Calculations on NaTmGeO4 [Pnma] with r²SCAN yield an RMS atomic displacement (Ge, a axis, 298 K) of 0.065 angstrom, an rms displacement u_rms of Ge along [010] at T = 298 K of 0.073 angstrom, a u_rms,∥c(Ge, 298 K) of 0.065 angstrom, an RMS atomic displacement (O, a axis, 298 K) of 0.085 angstrom, an rms displacement u_rms of O along [010] at T = 298 K of 0.090 angstrom and a u_rms,∥c(O, 298 K) of 0.083 angstrom.

Calculations on MnNdSbO [#129] with r²SCAN yield a u_rms,∥c(Nd, 298 K) of 0.092 angstrom, an rms thermal displacement of Nd atoms normal to the c axis at 298 K of 0.076 angstrom, a u_rms,∥c(Mn, 298 K) of 0.109 angstrom, an rms thermal displacement of Mn atoms normal to the c axis at 298 K of 0.096 angstrom, a u_rms,∥c(Sb, 298 K) of 0.089 angstrom and an rms thermal displacement of Sb atoms normal to the c axis at 298 K of 0.098 angstrom.

Calculations on monoclinic copper germanium sulphide [#9] with r²SCAN yield an RMS atomic displacement (Cu, a axis, 298 K) of 0.120 angstrom, an rms displacement u_rms of Cu along [010] at T = 298 K of 0.118 angstrom, a u_rms,∥c(Cu, 298 K) of 0.120 angstrom, an RMS atomic displacement (Ge, a axis, 298 K) of 0.085 angstrom, an rms displacement u_rms of Ge along [010] at T = 298 K of 0.086 angstrom and a u_rms,∥c(Ge, 298 K) of 0.088 angstrom.

Calculations on GaZr [#141] with r²SCAN yield a u_rms,∥c(Zr, 298 K) of 0.067 angstrom, an rms thermal displacement of Zr atoms normal to the c axis at 298 K of 0.070 angstrom, a u_rms,∥c(Ga, 298 K) of 0.073 angstrom and an rms thermal displacement of Ga atoms normal to the c axis at 298 K of 0.072 angstrom.

With r2SCAN+rVV10, we obtain for 2H-molybdenum(IV) telluride [#194] a u_rms,∥c(Mo, 298 K) of 0.072 angstrom, an rms thermal displacement of Mo atoms normal to the c axis at 298 K of 0.078 angstrom, a u_rms,∥c(Te, 298 K) of 0.077 angstrom and an rms thermal displacement of Te atoms normal to the c axis at 298 K of 0.083 angstrom.

Calculations on GaNiZnO4 [#15] with r2SCAN+U yield an RMS atomic displacement (Zn, a axis, 298 K) of 0.070 angstrom, an rms displacement u_rms of Zn along [010] at T = 298 K of 0.071 angstrom, a u_rms,∥c(Zn, 298 K) of 0.071 angstrom, an RMS atomic displacement (Ni, a axis, 298 K) of 0.054 angstrom, an rms displacement u_rms of Ni along [010] at T = 298 K of 0.054 angstrom and a u_rms,∥c(Ni, 298 K) of 0.059 angstrom.

With r²SCAN, we obtain for SrNb8O14 [Pbam] an RMS atomic displacement (O, a axis, 298 K) of 0.074 angstrom, an rms displacement u_rms of O along [010] at T = 298 K of 0.071 angstrom and a u_rms,∥c(O, 298 K) of 0.076 angstrom.

With r²SCAN, we obtain for ilmenite-type magnesium metastannate [#148] a u_rms,∥c(Mg, 298 K) of 0.073 angstrom, an rms thermal displacement of Mg atoms normal to the c axis at 298 K of 0.071 angstrom, a u_rms,∥c(Sn, 298 K) of 0.060 angstrom, an rms thermal displacement of Sn atoms normal to the c axis at 298 K of 0.054 angstrom, a u_rms,∥c(O, 298 K) of 0.073 angstrom and an rms thermal displacement of O atoms normal to the c axis at 298 K of 0.069 angstrom.

Calculations on ZnH2Se2O8 [#14] with r²SCAN yield an RMS atomic displacement (Se, a axis, 298 K) of 0.099 angstrom, an rms displacement u_rms of Se along [010] at T = 298 K of 0.094 angstrom, a u_rms,∥c(Se, 298 K) of 0.110 angstrom, an RMS atomic displacement (O, a axis, 298 K) of 0.138 angstrom, an rms displacement u_rms of O along [010] at T = 298 K of 0.135 angstrom and a u_rms,∥c(O, 298 K) of 0.140 angstrom.

With r2SCAN+rVV10, we obtain for BiAlS3 [P21/c] an RMS atomic displacement (S, a axis, 298 K) of 0.108 angstrom, an rms displacement u_rms of S along [010] at T = 298 K of 0.099 angstrom and a u_rms,∥c(S, 298 K) of 0.133 angstrom.

Calculations on NaLi3GeO4 [I41/a] with r²SCAN yield a u_rms,∥c(O, 298 K) of 0.092 angstrom and an rms thermal displacement of O atoms normal to the c axis at 298 K of 0.099 angstrom.

With r2SCAN+U, we obtain for Co2(SeO3)F2 [Pnma] an RMS atomic displacement (Co, a axis, 298 K) of 0.077 angstrom, an rms displacement u_rms of Co along [010] at T = 298 K of 0.079 angstrom, a u_rms,∥c(Co, 298 K) of 0.080 angstrom, an RMS atomic displacement (Se, a axis, 298 K) of 0.078 angstrom, an rms displacement u_rms of Se along [010] at T = 298 K of 0.069 angstrom and a u_rms,∥c(Se, 298 K) of 0.078 angstrom.

With r2SCAN+rVV10, we obtain for Sr2SiTe2S2 [P21/m] an RMS atomic displacement (Sr, a axis, 298 K) of 0.124 angstrom, an rms displacement u_rms of Sr along [010] at T = 298 K of 0.125 angstrom, a u_rms,∥c(Sr, 298 K) of 0.103 angstrom, an RMS atomic displacement (Si, a axis, 298 K) of 0.099 angstrom, an rms displacement u_rms of Si along [010] at T = 298 K of 0.098 angstrom and a u_rms,∥c(Si, 298 K) of 0.100 angstrom.

With r²SCAN, we obtain for LiLaC2O6 [#15] an RMS atomic displacement (Li, a axis, 298 K) of 0.121 angstrom, an rms displacement u_rms of Li along [010] at T = 298 K of 0.117 angstrom, a u_rms,∥c(Li, 298 K) of 0.110 angstrom, an RMS atomic displacement (La, a axis, 298 K) of 0.072 angstrom, an rms displacement u_rms of La along [010] at T = 298 K of 0.076 angstrom and a u_rms,∥c(La, 298 K) of 0.084 angstrom.

Calculations on Y2OC2N4 [#15] with r²SCAN yield an RMS atomic displacement (Y, a axis, 298 K) of 0.071 angstrom, an rms displacement u_rms of Y along [010] at T = 298 K of 0.071 angstrom, a u_rms,∥c(Y, 298 K) of 0.068 angstrom, an RMS atomic displacement (C, a axis, 298 K) of 0.078 angstrom, an rms displacement u_rms of C along [010] at T = 298 K of 0.079 angstrom and a u_rms,∥c(C, 298 K) of 0.079 angstrom.

With r2SCAN+rVV10, we obtain for BiCaSr2N [#123] a u_rms,∥c(Sr, 298 K) of 0.110 angstrom, an rms thermal displacement of Sr atoms normal to the c axis at 298 K of 0.094 angstrom, a u_rms,∥c(Ca, 298 K) of 0.083 angstrom, an rms thermal displacement of Ca atoms normal to the c axis at 298 K of 0.129 angstrom, a u_rms,∥c(Bi, 298 K) of 0.088 angstrom and an rms thermal displacement of Bi atoms normal to the c axis at 298 K of 0.101 angstrom.